DFT results

orthorhombic CdCoS2 (Pna21, #33) by r²SCAN+rVV10 => density 4.61 g/cm³, cohesive energy 3.73 eV/atom
orthorhombic TaNF2 (Cmcm, #63) by r²SCAN+rVV10 => density 7.36 g/cm³, cohesive energy 6.08 eV/atom
Mo2CuZn2Ge (C2/m) by DFT-r2SCAN => density 9.35 g/cm³, cohesive energy 3.65 eV/atom, states at Fermi level 0.327 per eV per atom
monoclinic Ag14As (C2/m, #12) by DFT-r2SCAN => density 10.05 g/cm³, energy above competing phases 30 meV/atom, cohesive energy 2.84 eV/atom, states at Fermi level 0.27 per eV per atom
tetragonal YBiTe (P4/nmm, #129) by DFT-r2SCAN => density 7.85 g/cm³, energy above competing phases 19 meV/atom, cohesive energy 4.07 eV/atom, states at Fermi level 0.14 per eV per atom
In2Se3 (R-3c) by r²SCAN+rVV10 => density 6.08 g/cm³, cohesive energy 3.33 eV/atom, states at Fermi level 0.006 per eV per atom; vs experiment: In2Se3 (P63/mmc): density = 5.67 g/cm³; In2Se3 (phase not stated): cohesive energy = 3.05 eV per atom (heats of formation)
brannerite-type zinc metavanadate by DFT-r2SCAN => density 4.38 g/cm³, energy above competing phases 0 meV/atom, cohesive energy 5.40 eV/atom; vs experiment: ZnV2O6 (C2): density = 4350 kg/m³, or 4.35 g/cm³
trigonal VBe2C2 (P-3m1, #164) by DFT-r2SCAN => density 4.04 g/cm³, cohesive energy 5.83 eV/atom, states at Fermi level 0.236 per eV per atom
cubic Mo6ZnP (Pm-3, #200) by DFT-r2SCAN => density 9.58 g/cm³, energy above competing phases 56 meV/atom, cohesive energy 4.97 eV/atom, states at Fermi level 0.45 per eV per atom
rhombohedral BiSiTe3 (R-3, #148) by r²SCAN+rVV10 => density 6.12 g/cm³, energy above competing phases -39 meV/atom, cohesive energy 3.20 eV/atom
monoclinic NaRh5In4 (C2/m, #12) by DFT-PBEsol => density 10.28 g/cm³, energy above competing phases 32 meV/atom, states at Fermi level 0.32 per eV per atom
tetragonal AgPS3 (P42/mnm, #136) by r²SCAN+rVV10 => density 3.35 g/cm³, cohesive energy 3.41 eV/atom
cubic Zn2P3N6 (I-43m, #217) by DFT-r2SCAN => density 3.97 g/cm³, energy above competing phases 56 meV/atom, cohesive energy 4.29 eV/atom
tetragonal NaLiAc2O2Te2 (P4/nmm, #129) by r²SCAN+rVV10 => density 6.65 g/cm³, energy above competing phases 28 meV/atom, cohesive energy 5.13 eV/atom
cubic MnCoRuSn (F-43m, #216) by DFT-r2SCAN => density 9.55 g/cm³, energy above competing phases 39 meV/atom, cohesive energy 4.52 eV/atom, states at Fermi level 0.31 per eV per atom
triclinic Mg16Sb8N23H (P1, #1) by r²SCANh => density 4.35 g/cm³
tetragonal Ni4Al5 (I4/mmm, #139) by DFT-r2SCAN => density 5.61 g/cm³, cohesive energy 4.65 eV/atom, states at Fermi level 0.351 per eV per atom
NiAl5O9 (Cc) by r²SCAN+U => density 4.34 g/cm³, energy above competing phases 32 meV/atom
monoclinic K4Sc14Se21 (C2/m, #12) by DFT-r2SCAN => density 4.03 g/cm³, energy above competing phases 23 meV/atom, cohesive energy 4.80 eV/atom, states at Fermi level 0.29 per eV per atom
trigonal CdZn2Sn3N6 (P31m, #157) by r²SCAN+rVV10 => density 7.50 g/cm³, energy above competing phases 140 meV/atom, cohesive energy 3.62 eV/atom
orthorhombic CuTcO4 (Cmcm, #63) by DFT-r2SCAN => density 4.79 g/cm³, energy above competing phases -24 meV/atom, cohesive energy 4.87 eV/atom
tetragonal TaWN (P4/nmm, #129) by DFT-r2SCAN => density 16.88 g/cm³, energy above competing phases 78 meV/atom, cohesive energy 7.73 eV/atom, states at Fermi level 0.22 per eV per atom
ScVO4 (C2/m) by r²SCAN+rVV10 => density 3.55 g/cm³, energy above competing phases 95 meV/atom, cohesive energy 6.50 eV/atom; vs experiment: ScVO4 (I41/amd): density = 3600 kg/m³
trigonal magnesium bismuthate (Bi2MgO6) (P-31m, #162) by r²SCAN+rVV10 => density 7.27 g/cm³, cohesive energy 3.93 eV/atom
orthorhombic Ni4Pd (Immm, #71) by DFT-r2SCAN => density 9.84 g/cm³, energy above competing phases 42 meV/atom, cohesive energy 4.51 eV/atom, states at Fermi level 1.20 per eV per atom
cubic VReFeSi (F-43m, #216) by DFT-r2SCAN => density 10.91 g/cm³, energy above competing phases 73 meV/atom, cohesive energy 5.72 eV/atom
hexagonal Pt4Cu3 (P63/mmc, #194) by DFT-r2SCAN => density 16.60 g/cm³, cohesive energy 5.07 eV/atom, states at Fermi level 0.634 per eV per atom
rhombohedral HgZn6O7 (R3, #146) by r²SCAN+rVV10 => density 6.78 g/cm³, energy above competing phases 43 meV/atom, cohesive energy 3.65 eV/atom
orthorhombic Pt4Si7 (Pnma, #62) by DFT-r2SCAN => density 9.09 g/cm³, energy above competing phases 61 meV/atom, cohesive energy 5.48 eV/atom, states at Fermi level 0.29 per eV per atom
tetragonal KNi5Ge3 (P4/mmm, #123) by DFT-r2SCAN => density 6.42 g/cm³, cohesive energy 4.17 eV/atom, states at Fermi level 0.347 per eV per atom
orthorhombic La2RuCu2 (Cmcm, #63) by DFT-r2SCAN => density 7.68 g/cm³, energy above competing phases 39 meV/atom, cohesive energy 4.57 eV/atom, states at Fermi level 0.60 per eV per atom
orthorhombic Ru3PtAl4 (Pmmm, #47) by DFT-r2SCAN => density 9.37 g/cm³, energy above competing phases 23 meV/atom, cohesive energy 5.75 eV/atom, states at Fermi level 0.49 per eV per atom